DFT results

* gaseous BF, name: boron monofluoride: PBE0-D3(BJ)//ωB97X-D3(BJ) vertical ionization energy 10.94 eV, adiabatic ionization energy 10.85 eV
* gas-phase reaction Sr(nacnac)2 → Sr(nacnac) + nacnac, nacnac: N,N'-dimethyl-2,4-pentanediiminato: a collision-limit estimate on r2SCAN-D4//PBE0-D3(BJ) (remark: not checked against measurements) log10 of an upper bound on the high-pressure rate constant in s⁻¹ (200 °C) -20.4, log10 of an upper bound on the high-pressure rate constant in s⁻¹ (300 °C) -13.3, log10 of an upper bound on the high-pressure rate constant in s⁻¹ (400 °C) -8.3
* P substituting for one Rh atom 4.5 Å beneath the stepped Rh(211) surface: r2SCAN+rVV10 on rescaled rev-vdW-DF2 geometries (remark: the same calculation in rev-vdW-DF2 missed its lab check on pure metals; the slab may have a lower magnetic state) substitution energy (P taken from gaseous PH3 minus 3/2 H2, Rh returned to solid Rh) -0.25 eV
* TiSi2 (Fddd), dissolved Ge, rich limits set by the pure elements or spontaneous vacancies, ignoring other compounds: RPBE on r2SCAN geometries (remark: not checked against measurements) equilibrium activation energy of diffusion as an interstitial, from its most stable site (Ti-rich) 3.77 eV, equilibrium activation energy of diffusion as an interstitial, from its most stable site (Si-rich) 3.00 eV